## amorphous InGaZnO₄ generated with a cooling rate of 270 K/ps, In atom (bonded to 6 O; 3.35 Å from the defect) at interstitial H (charge -1; as a hydroxyl; nearest metals Ga at 2.3 Å, Ga at 2.8 Å, In at 3.3 Å, In at 3.3 Å and In at 3.6 Å)
r²SCAN results
remark: not checked against measurements; a learned potential made the glass; metals trap two of the electrons, and in HSE06 such forms are almost never as stable as charge +1; without the cell's charged background, about 0.2 eV higher per unit of positive charge; with the core hole its sign may differ
initial-state In 1s core-level shift (CLS) from the mean In binding energy in the defect-free film: -0.28 eV
In 1s binding energy shift without final-state effects, relative to the same atom in the absence of the defect: -0.03 eV